Simulation summary

Crystal & Space group & Case & Theory & Remark & Result \\
\hline
Cu & No. 225 & Si-C pair (Si on Cu's site and interstitial C), 108-site supercell & PBEsol on rescaled r2SCAN geometries & not checked against measurements & binding energy (most stable structure identified, positive for attraction and negative for repulsion) 0.066 eV \\
isolated Zn atom on substrate-free 1T-PtS₂ single layer with a cross-layer S vacancy pair on nearest-neighbour top and bottom sites & - & - & HSE06+rVV10 on r2SCAN+rVV10 geometries & the same calculation in r2SCAN+rVV10 missed its lab check; the empty opening is metastable & E_bind at the most favourable binding site, free-atom reference, positive when bound 1.97 eV; energy at the penetration transition state, referenced to the free atom -1.00 eV; energy of the most strongly bound site measured from the adatom state on the pristine sheet -1.18 eV; energy relative to an adatom on the pristine sheet at the transition state for passing through -0.21 eV \\
one potassium atom on an unsupported 1H-phase MoS₂ monolayer with one sulfur vacancy on the upper side & - & - & HSE06+rVV10 on r2SCAN+rVV10 geometries & the same calculation in r2SCAN+rVV10 missed its lab check & E_bind at the most favourable binding site, free-atom reference, positive when bound 3.09 eV; energy at the penetration transition state, referenced to the free atom 6.59 eV; energy of the most strongly bound site measured from the adatom state on the pristine sheet -1.18 eV; energy relative to an adatom on the pristine sheet at the transition state for passing through 8.50 eV \\
single Cr atom on free-standing graphene with a six-atom vacancy (one ring removed) whose 6 edge atoms are each terminated by one H & - & - & r2SCAN+rVV10 & this method missed its lab check & E_bind at the most favourable binding site, free-atom reference, positive when bound 0.62 eV; energy at the penetration transition state, referenced to the free atom 0.87 eV; most favourable site energy per Cr atom relative to bulk Cr 3.13 eV; energy change on moving one Cr atom from the bulk to the transition state for crossing the sheet 4.62 eV; energy of the most strongly bound site measured from the adatom state on the pristine sheet -0.20 eV; energy relative to an adatom on the pristine sheet at the transition state for passing through 1.29 eV \\